Computed values

formula, case, method, remark, result
amorphous hydrogenated silicon carbonitride (a-SiCN:H) containing 21 at.% hydrogen (Si46N32C26H28 model), "reaction Si-H + HBr → Si-Br + H2 of one molecule with one Si-H bond, at one 1.49 Å bond picked for a low transition state, with the attacked Si bonded to 1 H and 3 C, and the leaving H to 1 Si, in the product", r²SCAN+rVV10, the glass is a bond-switching model, distance from the attacked Si to the molecule's Br 2.30 Å
reaction Ru(Me-amd)2(CO)2* → Ru(Me-amd)(CO)2* + Me-amd* on Al/Ru-terminated RuAl(110), "Me-amd: N,N'-dimethylacetamidinate", harmonic transition-state theory on r²SCAN+rVV10//rev-vdW-DF2, the same calculation in rev-vdW-DF2 missed its lab check on barriers; the slab's lower magnetic state isn't used, "log10 of the forward rate constant in s⁻¹ (200 °C) 5.8; log10 of the forward rate constant in s⁻¹ (300 °C) 7.2; log10 of the forward rate constant in s⁻¹ (400 °C) 8.1; log10 of the backward rate constant in s⁻¹ (300 °C, per site at unit coverages) -0.7; log10 of the reaction probability per collision from the gas (300 °C) 0.0"